Simulation summary

crystal & space group & case & theory & calculated min. direct gap [eV] & experimental value \\
\hline
LaCuOS & P4/nmm & - & PBE & 1.655 & band gap = 3.14 eV (tetragonal, direct) \\
Sc$_{2}$AlIn$_{3}$N$_{6}$ & C2/m & +3.38% shear strain between [100] and [010] & HSE06 & 3.374 & - \\